rev-vdW-DF2 run on H2O2 adsorbed on Ir(111) precovered with 1.9 hfac per nm², 1.61 nm² cell, hfac: hexafluoroacetylacetonate (remark: an adsorbed state may be short-lived) finished: shortest bond from adsorbate O to surface Ir = 2.17 Å, longest O-H bond length within the adsorbate = 1.01 Å, O-O bond length within the adsorbate = 1.48 Å